MS-PBEl predicts that monoclinic PbCdSn2S4 [C2/m] has a formation enthalpy of -0.36 eV atom⁻¹.
r2SCAN+rVV10 gives B_C (site 3 of 3) in monoclinic KHgC3N3S3 [P2_1/m] (sublattice concentration 1/12) a net spin magnetisation per cell of 1 μ_B and a highest spin magnetic moment among all atomic sites of 0.351 μ_B.
EAM (force field) gives the (10-10) surface of CoPt2Ni3 [P-3m1] (6.8 Å film) a surface energy γ of 2.37 J m⁻².
v2-sregTM gives a tetragonal MgAg2Cu(100) slab [I-4m2] (slab thickness = 7.9 Å) an E_vac − EF of 4.04 eV.
HSE06 gives a tetragonal ordered Mg0.5Zn0.5O(100) slab [P-4m2] (slab thickness = 8.1 Å) a surface energy γ of 1.21 J m⁻².
PBEsol+DMFT gives a cubic Co8N(111) slab [Fm-3m] (slab thickness = 8.2 Å) a maximum long-time d-shell magnetic moment in the paramagnetic phase of 1.514 μ_B, a largest instantaneous d-electron local moment of 1.853 μ_B and a mass enhancement m*/m of 2.739.
r²SCAN predicts that Cd substituting for Al (site 2 of 2) in NbPt12Al3 [P4/mmm] (1 in 6) has a substitution energy E_sub of 1.81 eV.
r²SCAN gives P_Te in trigonal In3SbTe2 [P-3m1] (sublattice concentration 1/8) a density of states within about 0.4 eV of the Fermi energy of 0.300 states/eV per atom.
GW (G0W0@r2SCAN) predicts that an atomically thin sheet of trigonal MgI2 [P3m1] (1 monolayer) has a computed energy gap of 6.44 eV.
HSE06 predicts that a film, in (110) orientation, of CeC2 (t ≈ 10 Å, outermost Ce atoms replaced with Ca) has a computed energy gap of 0.00 eV.
GW (G0W0@PBEsol) gives tetragonal Cs2TeCl4I2 [I4/mmm] a computed Eg (direct) of 3.513 eV.
GGA-PBEsol predicts that rhombohedral Ni2CuSn4 [R-3m] has an elastic stiffness c33 of 168.4 GPa, an elastic stiffness c44 of 56.10 GPa, a Poisson's ratio from the Hill-averaged bulk and shear moduli of 0.302, an aggregate compressional wave velocity VP of 4.406 km/s, a speed of sound (shear waves, polycrystal) of 2.348 km/s and a ΘD (elastic) of 296.0 K.
r²SCAN gives rhombohedral LiNbO2 [R3m] an a of 2.896 angstrom and a length of lattice vector c of 15.90 angstrom.
HSE06 predicts that an orthorhombic NbRh(100) slab [Pmma] (slab thickness = 20.4 Å) has a computed energy gap of 0.00 eV. Experiment gives bulk NbRh (phase not stated) a band gap of 0 eV (a metal, no gap).
vdW-DF gives a film, in (110) orientation, of MoIr (approximately 10 Å thick, {100} in cubic notation, with rhodium replacing the outermost iridium) an E_vac − EF of 4.13 eV.
EAM (force field) gives a trigonal Co4PdNi(11-20) slab [P3m1] (slab thickness = 3.8 Å) a surface energy γ of 2.09 J m⁻².
r²SCAN gives a tetragonal ScPd4Au3(100) slab [I4/mmm] (slab thickness = 6.1 Å) a nearest-neighbor distance averaged over all atoms of 2.759 angstrom, a geometric slab thickness excluding atomic radii of 4.181 angstrom and a minimum distance between any two atoms of 2.722 angstrom.
WC gives a monoclinic Sc3Se2S2(110) slab [C2/m] (slab thickness = 3.5 Å) an E_vac − EF of 4.13 eV.
r²SCAN predicts that Hf substituting for Zr (next to 1 N and 3 O) in Zr8N2O3 [C2/m] (1 in 16) has an a of 10.50 angstrom, a lattice parameter b of 6.486 angstrom, a length of lattice vector c of 5.656 angstrom, an average distance from the impurity site to the 4 nearest atoms of 2.272 angstrom and a relative change in volume per atom of -0.224 %.
PET-OMat-S (machine-learned potential) predicts that Si_Ga (site 2 of 3) in monoclinic ScFe6Ga6 [C2/m] (sublattice concentration 1/12) has a substitution energy E_sub of -0.20 eV.
GGA-PBEsol predicts that a film, in (100) orientation, of Sr2Pd2Bi3 (ca. 11 Å thick, in the ordered crystal's own setting) has an a of 4.486 angstrom, a lattice parameter b of 7.930 angstrom, a nearest-neighbor distance averaged over all atoms of 2.840 angstrom and a vertical distance between the top and bottom atoms of 8.439 angstrom.
r²SCAN gives a trigonal ScTlGeBr6(11-20) slab [P312] (slab thickness = 7.0 Å) a surface energy γ of 0.10 J m⁻².
SCAN+rVV10 gives the (010) surface of YCuO3 [Pbcm] (18.2 Å film) a computed Eg (direct) of 1.118 eV.
WC predicts that trigonal BaZrPd2Sb2 [P-3m1] has a computed energy gap of 0.00 eV.
r²SCAN gives a monoclinic PtSbAs(100) slab [P2_1/c] (slab thickness = 12.5 Å) a computed energy gap of 0.00 eV.
HSEsol+SOC predicts that a film, in (100) orientation, of NbIr2Cu (~8 Å thick ({110} of the parent tetragonal lattice), outermost Cu replaced by Zn) has a density of states within about 0.2 eV of the Fermi energy of 0.630 states/eV per atom.
HSE06 gives Hg substituting for Zn in ZnTe [P6422] (3.7% Hg) a computed largest spacing between adjacent energy levels near the Fermi level of 1.175 eV and a computed E_LUMO − E_HOMO of 1.175 eV. When undoped ZnTe (phase not stated) is measured, the band gap is 2.26 eV (300 K, direct; zincblende and wurtzite not distinguished).
r²SCAN gives Ag substituting for Cu (site 1 of 2) in Hf2Cu3Ga [Fmmm] (16.7% Ag) a density of states within about 0.4 eV of the Fermi energy of 0.638 states/eV per atom.
HSE06 predicts that W substituting for Mo (site 2 of 3) in TiNbMo6 [P4/mmm] (1 in 24) has a substitution energy E_sub of -0.10 eV.
rSCAN predicts that cubic MnSnNi6 [Fm-3m] has a density of states within about 0.4 eV of the Fermi energy of 0.659 states/eV per atom, a spin polarization around the Fermi energy of -30.65 % and a highest spin magnetic moment among all atomic sites of 3.743 μ_B.
r²SCAN gives a tetragonal TaNiGa(110) slab [I4mm] (slab thickness = 12.1 Å) a surface energy γ of 1.99 J m⁻².
r2SCAN+D3(BJ) gives Sb_Se (site 1 of 3) in monoclinic Cs2GeSe3 [C2/m] (sublattice concentration 1/18) a net spin magnetisation per cell of 1 μ_B and a highest spin magnetic moment among all atomic sites of 0.358 μ_B.